Computed values

Task: estimate the r2SCAN result for Al3AsNP in Imm2, #44 (-3% equibiaxial strain in (001), other strain components zero).
Answer: average nearest-neighbor distance 2.137 Å, shortest bond length from N to its first coordination sphere 1.976 Å and maximum first-shell N–neighbour separation r_max 1.980 Å

Q: What does HSE06 give for chalcopyrite magnesium germanium diphosphide (+2% equibiaxial strain in (100), other strain components zero) (remark: without LO-TO splitting)?
A: The ω_max(Γ) is 373 cm⁻¹.

Task: estimate the HSE06 result for Al6BGaN8 in F-43m, #216 (P = 1.5 GPa).
Answer: calculated E_gap 4.50 eV

Q: What does SevenNet-l3i5 (machine-learned potential) give for intermetallic Ta2NbIr in P4_2/mmc, #131?
A: The elastic modulus C44 is 30.83 GPa, the Hill-averaged Poisson ratio is 0.420, the speed of sound (longitudinal, polycrystalline) is 4.301 km s⁻¹, the transverse elastic wave velocity in the polycrystal is 1.596 km s⁻¹ and the Debye temperature derived from elastic moduli is 208.0 K.